Simulation summary

crystal  system  theory  remark  energy of the product relative to the separated reactants [eV]
Ge(110) with one F on each top Ge atom  etch step (*Ge)(*GeF)2GeF + F(g) → (*GeF)2GeF2 + *Ge• (F• breaking the Ge-Ge back bond), surface area of 1.36 nm² per cell  RPBE//r2SCAN+rVV10  not checked against measurements  -2.87